According to r2SCAN, orthorhombic Ca$_2$IrO$_3$ (Immm, #71) has a bulk elastic modulus of 124 GPa. At the r2SCAN+rVV10 level, tetragonal YAgTe$_2$ (P$\bar{4}$2$_1$m, #113) shows a calculated Kane energy E$_P$ of the lowest direct interband transition of 0.00 eV. According to r2SCANh, zinc-blende magnesium selenide has an ε(0) of 6.6. At the r2SCAN level, a (0001)-oriented surface of rhombohedral Ge$_5$Te$_6$ (R$\bar{3}$m, #166) shows a vacuum work function of 4.93 eV. According to HSE06, In2S3 (Imm2) has a calculated smallest valence-to-conduction band separation at the same k-point of 1.95 eV, a calculated E$_g$^SOC of 1.89 eV, a calculated density of 3.96 g/cm³ and an energy relative to competing phases of 31 meV atom⁻¹. As measured, In2S3 (I41/amd) has a band gap of 2.1 eV. As measured, In2S3 (β, I41/amd) has a smallest direct gap of 2.03 eV (300 K, optical) and a density of 4.61 g/cm³. At the r2SCAN+rVV10 level, hexagonal K$_3$Ta$_7$O$_{19}$ (P6$_3$/m, #176) shows a net spin moment of 0.00 μ_B/atom. At the r2SCAN level, B2 YRh (Pm-3m) shows a bulk elastic modulus of 117 GPa. At the G0W0@r2SCAN level, tetragonal lithium boron nitride (P4$_2$/mnm, #136) shows a calculated direct–fundamental quasiparticle gap difference (G₀W₀, electron–hole interaction neglected) of 0.54 eV. At the Boltzmann equation in r2SCAN level, monoclinic Na$_3$FeO$_3$ (P2$_1$/c, #14) shows a r2SCAN BTE coherent share of κ$_{lat}$ at 300 K of 21.36 % and a mean relative phonon linewidth at 300 K (r2SCAN) of 3.2 %. According to a fit to the RPA's screening (on r2SCAN's bands), orthorhombic CdBeS$_2$ (Pna2$_1$, #33) has an inverse screening length μ of 1.29 Å⁻¹. At the r2SCAN+rVV10 level, orthorhombic Y$_3$Ag$_4$Ge$_4$ (Immm, #71) shows a calculated E$_g$ of 0.00 eV. At the HSE06 level, monoclinic Al$_2$Sn$_2$O$_7$ (C2/c, #15) shows a calculated E$_g$ of 4.03 eV. At the r2SCAN level, orthorhombic CaAgGa (Pnma, #62) shows a mean atomic volume of 21.9 A^3/atom. According to r2SCAN+U, a (110)-oriented surface of monoclinic BaCaCrF$_7$ (P2$_1$/c, #14) has an IP of 5.89 eV. According to HSE06, hexagonal Sr$_2$Ge$_3$O$_8$ (P6$_3$mc, #186) has an a-axis lattice thermal conductivity at 300 K (BTE, HSE06) of 3.61 W m⁻¹ K⁻¹, a phononic thermal conductivity κ$_{ph}$ parallel to the crystallographic b axis at 300 K from the BTE at the HSE06 level of 3.61 W m⁻¹ K⁻¹, a lattice thermal cond. κ$_{latt}$ ∥ c (T = 300 K, HSE06, Boltzmann eq.) of 3.70 W m⁻¹ K⁻¹, a mean free path above which phonons carry half of the heat at 300 K (Boltzmann transport, HSE06) of 28.5 nm, an average isotopically pure lattice thermal conductivity at 300 K (BTE, HSE06) of 3.67 W m⁻¹ K⁻¹ and a fractional four-phonon scattering rate Γ$_4$/Γ$_{tot}$ of heat-carrying phonons at 300 K from the HSE06 Boltzmann transport equation (BTE) of 2.5 %. According to r2SCAN, La3BiO6 (P21/c) has a net spin moment of 0.00 μ_B/atom. At the HSE06 level, InAlN2 (I-42d) (temperature: 300) shows a lattice thermal conductivity along the most conductive direction at 300 K from the Boltzmann transport equation with HSE06 of 60.89 W m⁻¹ K⁻¹, an average isotopically pure lattice thermal conductivity at 300 K (BTE, HSE06) of 59.07 W m⁻¹ K⁻¹, a fractional four-phonon scattering rate Γ$_4$/Γ$_{tot}$ of heat-carrying phonons at 300 K from the HSE06 Boltzmann transport equation (BTE) of 2.7 %, a mean free path above which phonons carry half of the heat at 300 K (Boltzmann transport, HSE06) of 429.0 nm, an a-axis lattice thermal conductivity at 300 K (BTE, HSE06) of 60.89 W m⁻¹ K⁻¹ and a phononic thermal conductivity κ$_{ph}$ parallel to the crystallographic b axis at 300 K from the BTE at the HSE06 level of 60.89 W m⁻¹ K⁻¹. At the r2SCAN+rVV10 level, wurtzite lanthanum nitride shows a shear modulus μ of 20 GPa and a modulus of elasticity of 57 GPa. According to phonons at Γ and the response to a field (r2SCAN+rVV10), CuCd2AlSe2S2 (Cm) has an ε$_s$ (AMSET input) of 9.0 and an effective polar optical phonon energy ħω_po of 25 meV. At the r2SCAN+D4 level, trigonal Bi$_2$Se (P$\bar{3}$m1, #164) shows a mean imaginary relative permittivity ε″ due to interband transitions in the 800–2500 nm range of 23.7. At the r2SCAN level, monoclinic K$_4$CdO$_3$ (Cc, #9) shows a calculated density of 2.99 g/cm³, an energy relative to competing phases of 39 meV atom⁻¹ and a cohesive energy E$_c$ of 2.86 eV atom⁻¹. According to r2SCAN, monoclinic YTa$_3$O$_9$ (P2$_1$/m, #11) has an ε$_∞$ (r2SCAN) of 4.85. At the r2SCAN level, tetragonal CoPdP (P4/nmm, #129) shows a calculated density of 8.69 g/cm³, an energy relative to competing phases of -60 meV atom⁻¹ and a D(E$_F$) of 0.23 per eV per atom. According to derived from Berry phases for the Born charges (r2SCAN+U), monoclinic Sm$_2$MnTiO$_6$ (P2$_1$/c, #14) has a maximum principal-axis Born charge Z* for Ti of 5.79 e. At the HSE06 level, rhombohedral BiFeO3 (R3c) shows a birefringence Δn (λ = 193 nm, HSE06 bands) of 0.037 and a HSE06 refractive index at 193 nm of 2.38. According to r2SCAN, rhombohedral ordered Ba$_{0.2}$Sr$_{0.8}$O (R$\bar{3}$m, #166) (temperature: 300) has a c-axis κ$_{lat}$ at 300 K from first-principles Boltzmann transport (r²SCAN) of 4.17 W m⁻¹ K⁻¹. According to AMSET in r2SCAN with spin-orbit coupling, BeGeN2 (Pna21) (temperature: 300, carriers: holes, doping: 19) has an AMSET-calculated hole mobility μ$_h$ at 300 K of 119 cm2/V·s and an AMSET-predicted Seebeck coefficient α at n$_h$ = 10¹⁹ cm⁻³ and T = 300 K of 362 μV/K. At the r2SCAN+rVV10 level, orthorhombic La$_2$Si$_3$ (Imm2, #44) shows a bulk elastic modulus of 72 GPa. According to r2SCAN, a (001)-oriented surface of α-tungsten monoboride (I4$_1$/amd, #141) has a vacuum work function of 4.56 eV. According to HSE06+D3, tetragonal PbSbO$_2$Cl (I4mm, #107) has a formation energy from the elements of -1.29 eV atom⁻¹. According to r2SCAN, a (010)-oriented surface of orthorhombic Mg$_3$Ir$_2$P$_2$ (Cmcm, #63) has a surface formation energy of 1.22 J/m^2. According to r2SCAN, La2Sc2O (P4/mmm) has a mean atomic volume of 24.2 A^3/atom.